[LAK on r²SCAN geometries] amorphous mixed oxide of indium, gallium and zinc in the atomic proportions 2:1:1, O atom (bonded to 1 In and 2 Ga at 1.81 to 2.20 Å), defect-free, quenched sample 8 (remark: such values missed their lab check; a learned potential made the glass): quadrupole coupling C_Q of ¹⁷O = -4.37 MHz
[r2SCAN] amorphous mixed oxide of indium, gallium and zinc in the atomic proportions 1:2:1, Zn atom (bonded to 5 O; to 4 O without the defect; 3.91 Å from the defect) at an O vacancy (charge +2; the missing O was bonded to 2 Ga and 2 Zn; nearest metals Ga at 2.1 Å, Zn at 2.2 Å, Zn at 2.5 Å, Ga at 2.6 Å and Ga at 3.4 Å) (remark: such values missed their lab check; a learned potential made the glass): quadrupole coupling C_Q of ⁶⁷Zn = -23.9 MHz, field-gradient asymmetry η = 0.75
[HSE06] triclinic Ge4SeS3 (P-1, triclinic), Ta_i, an ordered alloy (remark: this charge state isn't settled): distance from the Ta atom to its nearest neighbour, S (charge +5) = 2.36 Å, distance from the Ta atom to its nearest neighbour, S (charge +4) = 2.38 Å, distance from the Ta atom to its nearest neighbour, S (charge +3) = 2.47 Å, distance from the Ta atom to its nearest neighbour, S (charge 0) = 2.46 Å, distance from the Ta atom to its nearest neighbour, S (charge -1) = 2.49 Å, distance from the Ta atom to its nearest neighbour, S (charge -2) = 2.51 Å
[HSE06 on r²SCAN geometries] cubic gallium phosphide (F-43m, cubic), Cu_i at the 30° P-core Shockley partial, Burgers vector 1/6⟨112⟩, line along ⟨110⟩, glide plane (111), core structure: glide set, with its core atoms paired along the line, one defect per 15.4 Å of line (remark: not checked against measurements): most stable charge state (at the core, Fermi level at mid-gap) = -1 e, most stable charge state (in the bulk, Fermi level at mid-gap) = 1 e, transition level above the bulk valence band (+1/-1, in the bulk) = 2.07 eV
[RPBE//rev-vdW-DF2] reaction Rh(acac)(CO)2* → Rh(acac)(CO)* + CO* on Rh(211) precovered with 7.3 CO per nm², 1.78 nm² cell, acac: acetylacetonate (remark: it binds differently on the clean surface): energy of the transition state less that on the clean surface, both relative to the gas = 3.19 eV
[r2SCAN] CuAu-type InGaAs2, Ag_Ga, net spin 1 μB at charge -1 and 0 μB at charge -2 (remark: one charge would lose its carrier to a band; from an extrapolated curve; such barriers missed their lab check, and real ones can be far lower): classical capture barrier from the configuration-coordinate curves (electron capture at charge -1) = 0.10 eV, classical capture barrier from the configuration-coordinate curves (hole capture at charge -2) = 0.40 eV
[rev-vdW-DF2] reaction Hf(CH3)2Cp2* + H* → Hf(CH3)2(Cp)* + CpH* on Si-terminated HfSi(210) (axes b < c < a) (remark: this method puts whole depositions too far uphill): reaction energy (each species adsorbed separately) = -0.58 eV
[r2SCAN] α-Al2O3 (R-3c), C on Al's site next to Y on Al's site, charge -1, C1 symmetry, local vibrational mode: the highest of 2 found about its light atoms (remark: the structure may be metastable in r2SCAN): share of the mode's kinetic energy (on the defect's C) = 0.72, share of the mode's kinetic energy (on an O 1.46 Å from the defect's C) = 0.12, share of the mode's kinetic energy (on an O 1.49 Å from the defect's C) = 0.06, share of the mode's kinetic energy (on an O 1.52 Å from the defect's C) = 0.04, angle of the motion from the c axis (for the defect's C) = 19 degrees
[rev-vdW-DF2//r²SCAN+rVV10] amorphous SiO2 with 4.1 OH per nm², etch step (*O)3Si(OH) + HF(g) + H2O(g) → (*O)2SiF(OH) + *OH + H2O(g) (HF breaking the Si-O back bond, with H2O as the proton's relay), at a site where one Si atom starts bonded to O at 1.60, O at 1.63, O at 1.64, O at 1.64 Å, 1.45 nm² cell (remark: not checked against measurements; a better way to the gas may need less; one patch of a glass that a learned potential made; one site of one small amorphous model; the surface is metastable, as it has a lower form): desorption energy of the gaseous product = 0.70 eV
[HSE06-D3(BJ)//r²SCAN+rVV10] LaF3(0001), reaction La(dmae)2* + F* + Hdmae(g) → La(dmae)3* + HF(g) (dmae = 2-dimethylaminoethoxide) at a top La atom (originally bonded to 9 F), 1.33 nm² cell (remark: not checked against measurements; a state may be metastable; crowded by its periodic images): reaction energy of the ligand's uptake = 0.21 eV
[rev-vdW-DF2] the reaction CH2NH* → CH2* + NH* on Si/Ti-terminated Ti5Si3(0001) (remark: this method missed its lab check; the program warned about an electronic state): activation barrier from the adsorbed reactant = 0.77 eV, energy of the transition state relative to the gas-phase reactant = -2.05 eV
[LDA] layered hexagonal (held flat) Al0.75Sc0.25N with Mg on 2.08% of the cation sites and Hf on 2.08% of the cation sites, stress-free, one quasi-random Al34Sc12HfMgN48 cell (remark: not checked against measurements): energy relative to the wurtzite phase = 57.0 meV per formula unit
[r²SCAN+rVV10 on r²SCAN geometries] tin interstitial in amorphous Ta2O5, charge +4, Fermi level at mid-gap, mean over cells' lowest sites (remark: not checked against measurements; a learned potential made the glass): solution energy (against bulk Sn) = -0.95 eV, solution energy (against a free Sn atom) = -4.34 eV
[ωB97M-V//ωB97X-D3(BJ)] ZrF4···SiCl3 pre-reaction complex for gas-phase abstraction leading to ZrF3 + SiCl3F, doublet (remark: not checked against measurements): enthalpy at 298 K relative to the separated reactants = -20.7 kJ/mol
[HSE06] HZO (Pc, monoclinic), (N_O–Sr_Hf) defect complex, polar orthorhombic phase, Hf and Zr in alternate (001) planes, charge 0, spin 1/2, on the O site with 2 Hf and 1 Zr at a mean 2.11 Å, about C1 symmetry, nucleus: O with 1 N at 1.38 Å, 2 Zr at 2.26 to 2.35 Å and 2 Hf at 2.37 to 2.64 Å, 1.38 Å from the atom with the most spin: principal ¹⁷O hyperfine value (smallest in size) = 10.6 MHz, principal ¹⁷O hyperfine value (middle in size) = 14.4 MHz, principal ¹⁷O hyperfine value (largest in size) = -69.9 MHz, core-polarization part of the isotropic ¹⁷O hyperfine coupling = 21.0 MHz
[ωB97X-D3(BJ)] reactant complex of the gas-phase reaction Mo(MeCp)(CO)(NO) + Si(CH3)(OSiH3)3 → Mo(Si(OSiH3)3)(MeCp)(CH3)(CO)(NO), singlet; second reactant: a molecular model of a methyl; surface modeled: a low-k organosilicate: Si-C distance (bond that the reaction breaks) = 1.84 Å, Si-C Mayer bond order (bond that the reaction breaks) = 1.24, Mo-Si distance (bond that the reaction forms) = 4.37 Å, Mo-Si Mayer bond order (bond that the reaction forms) = 0.00, Mo-C distance (bond that the reaction forms) = 6.03 Å, Mo-C Mayer bond order (bond that the reaction forms) = 0.00